DFT results

palladium arsenide (Pd<sub>3</sub>As) (I-4, #82), biaxial ε<sub>∥</sub> = -2%, (001) plane by r2SCAN -> atomic volume 15.2 Å³ per atom
zirconium tungsten nitride (ZrWN<sub>2</sub>) (P-6m2, #187) by PBEsol -> atomic volume 12.6 Å³ per atom